{"compound": "α-cristobalite SiO2(101) with 4.9 single silanols per nm²", "system": "reaction O-Cu(dmap)* + H2O → O-Cu(OH)* + Hdmap (co-reactant's ligand exchange; following O-H* + Cu(dmap)2 → O-Cu(dmap)* + Hdmap; the grafted Cu is bonded to one O and one OH of the surface; dmap = 1-dimethylamino-2-propoxo), 1.63 nm² cell", "method": "r²SCAN+rVV10", "remark": "the reference surface relaxed to a lower form", "zero-point correction to the activation barrier (from the adsorbed state) [eV]": -0.07, "zero-point correction to the transition-state energy (relative to the separated reactants) [eV]": 0.05, "zero-point correction to the adsorption energy before reaction [eV]": 0.13, "zero-point correction to the reaction energy (from the separated reactants to the separated products) [eV]": 0.05}